DFT results

Formula & Symmetry & Case & Theory & Remark & Average volume per atom [Å³ per atom] \\
\hline
Ti4AsPS4 & P2/m & - & HSE06+D3(BJ) & - & 16.8 \\
BaCa3MgTe5 & Cm & - & PBEsol & - & 32.1 \\
PbSi4C3Ge2 & Cm & - & r2SCAN & - & 15.3 \\
CrF6 & R-3 & - & r²SCAN+rVV10 & doubtful & 12.0 \\
Al5P4As & I-4 & pressure: 1.5 GPa & GFN1-xTB (tight binding) & - & 21.0 \\
TiPdSn & P63/mmc & - & r2SCAN & - & 17.5 \\
MgCd3S3Se & P3m1 & (0001) in-plane biaxial strain of -2.4% & PET-MAD-S 1.6 (machine-learned potential) & - & 24.9 \\
ZrAuIn & F-43m & - & MS0 & - & 22.2 \\